PBEsol predicts that Pd3Cu4 (space group Immm, No. 71) has a density of states N(E) averaged over approximately E_F ± 0.2 eV of 0.427 states/eV per atom.

LAK predicts that Sr2CdZnO2Se2 (space group P3m1) has an E_form of -1.97 eV/atom.

As measured, ScB12 (Fm-3m) has a = 7.422 Å (UB12 type, X-ray powder diffraction) and a density of 2.836 g/cm³ (cubic, X-ray density). r2SCAN gives cubic ScB12 an a-axis lattice constant of 7.403 Å, a theoretical density of 2.860 g/cc, an average nearest-neighbour interatomic distance of 1.771 Å, a minimum first-shell distance around Sc of 2.750 Å and a longest Sc–X distance (X = first-shell neighbor) of 2.750 Å.

HSE06 predicts that MgCo4In3 (space group P4/mmm, No. 123) has a density of states N(E) averaged over approximately E_F ± 0.2 eV of 0.221 states/eV per atom, a Hill-averaged shear modulus G_H of 88.75 GPa, an isotropic Young's modulus in the Voigt–Reuss–Hill (VRH) scheme of 220.8 GPa, a C11 of 269.7 GPa, a C12 of 65.56 GPa and a C13 of 96.04 GPa.